First-principles data

## NbC2 in P63/mmc
RPA@r2SCAN results
formation energy: 0.76 eV/atom

## Ni5 Pd1 Sn1 Sr2 in Cm
PET-OMat-S (machine-learned potential) results
formation energy: -0.12 eV/atom

## Cl6 Ir1 Mg1 Rb1 in P312
r²SCAN results
formation energy: -1.55 eV/atom

## Y4Cd4AlGa3 in Imm2
GGA-PBEsol results
formation energy: -0.49 eV/atom

## Rh1 Zr1 in Cmcm
r2SCAN+rVV10 results
formation energy: -0.87 eV/atom

## BaPt2In in R-3m
SevenNet-0 (machine-learned potential) results
formation energy: -0.70 eV/atom

## Al1 Sn5 Zn6 Zr4 in Fmmm
r²SCAN results
formation energy: -0.27 eV/atom

## Ca2Mn2VO8 in C2
r²SCAN results
formation energy: -2.68 eV/atom